Computed values

r2SCAN meta-GGA predicts that Al5 Hf1 Ni2 (#139) has a volume per atom of 14.3 Å^3/atom.

r2SCAN+rVV10 gives a film of tetragonal CdGeAs2(110) on tetragonal BaS3(100), fit 2 a separation work of 0.550 J/m², a shortest nearest-neighbor distance across the interface of 2.30 Å and an interface dipole barrier of 0.185 eV.

r2SCAN+rVV10 gives a film of WC-type MoP(0001) on hexagonal CuAlO2(10-10) a shortest nearest-neighbor distance across the interface of 2.02 Å and an interface dipole barrier of -0.417 eV.

r2SCAN+rVV10 gives Pnma NiSi(001) on P-3m1 CaMg2As2(10-11) (remark: this method failed a lab check: work of separation) a separation work of 1.09 J/m².

r2SCAN+rVV10 with HSE06 band edges gives a PtSSe/PbI2 van der Waals heterostructure a conduction band offset E_c(top layer) − E_c(bottom layer) of 0.359 eV.

r2SCAN+rVV10 gives a film of cubic SrS(100) on tetragonal MgF2(100) a separation work of 0.369 J/m², a shortest nearest-neighbor distance across the interface of 2.50 Å and an interface dipole barrier of -0.712 eV.

r2SCAN+rVV10 predicts that a film of orthorhombic SnS(100) on tetragonal PbTiO3(210) has a separation work of 0.641 J/m², a shortest nearest-neighbor distance across the interface of 2.65 Å and an interface dipole barrier of -0.345 eV.

HSE06 hybrid DFT gives Ba2 Ca1 P2 (#14) a smallest HSE06 direct gap between the first and second conduction bands near the band edge (up to 5 eV) of 0.15 eV.